With PBE0-D3(BJ), we obtain for the gas-phase reaction Sc(SiMe3)Cl2 → ScCl2 + SiMe3 a r(Sc-Si), leaving ligand, reactant geometry of 2.715 Å, a sum of Wiberg-Mayer bond orders to the leaving ligand of 0.81, a reciprocal of the compliance constant of the bond that breaks of 92 N/m, a Bader fragment charge of the leaving ligand before dissociation of -0.42 e and an electronic bond dissociation energy without fragment relaxation of 216 kJ/mol.